First-principles data

diamond cubic elemental silicon, interstitial copper (Cu_{i}), charge 0, spin 1/2, about Td symmetry, nucleus: Cu with 10 Si at 2.42 to 2.76 Å, part of the defect and with the most spin by HSE06 (remark: transition-metal guests' couplings missed their lab check; probably depends on the cell's size) -> principal value of A(⁶³Cu) closest to zero 1445 MHz, principal copper-63 hyperfine component of intermediate magnitude 1445 MHz, principal value of A(⁶³Cu) with the largest magnitude 1445 MHz, core spin-polarization contribution to A_iso(⁶³Cu) 9.73 MHz
c-boron nitride, copper replacing boron, charge +1, spin 3/2, about Td symmetry, nucleus: Cu with 4 N at 1.80 Å, part of the defect and with the most spin by HSE06 (remark: transition-metal guests' couplings missed their lab check; much of the isotropic part may be the PAW potential's error; the orbital term is left out, and may be large) -> principal value of A(⁶³Cu) closest to zero -238 MHz, principal copper-63 hyperfine component of intermediate magnitude -238 MHz, principal value of A(⁶³Cu) with the largest magnitude -238 MHz, core spin-polarization contribution to A_iso(⁶³Cu) -60.5 MHz